Simulation summary

Crystal; Symmetry; System; Functional; Calculated direct band gap [eV]
Hg₃MgTeSe₃; #8; -; HSE06; 0.711
Ti₂HfS₆; #162; ε_biax = -1.5% in the (0001) plane, all other strains zero; B1WC; 1.570